First-principles data

Calculations on gaseous Cr(CO)4(OH2) (name: aquatetracarbonylchromium) with ωB97M-V//ωB97X-D3(BJ) yield a Cr 3d character of the excess-electron orbital in the relaxed anion of 39 %, a C 2p character of the excess-electron orbital in the relaxed anion of 34 %, an O 2p character of the excess-electron orbital in the relaxed anion of 15 %, a fraction of the relaxed anion's excess-electron orbital outside the occupied free-atom shells of 6 % and an RMS radius of the excess-electron orbital in the relaxed anion of 1.9 Å.